In3AlGa2Se6, freestanding sheet by PET-MAD-S 1.6 (machine-learned potential) (remark: doubtful: the cell and its end members may not have kept one structure) → energy of mixing from InGaSe2 and InAlSe2 as such sheets -3.522 meV/atom